Calculated properties

Task: estimate the DFT (r2SCAN) result for an additional Cl atom in a-Ru70Ta30 (strongest binding site per cell, averaged across cells) (remark: a most stable site has a host atom moved to another place, and a lower one may have been missed; a learned potential made the glass).
Answer: dNN of Cl 2.32 Å and Cl coordination number 6.3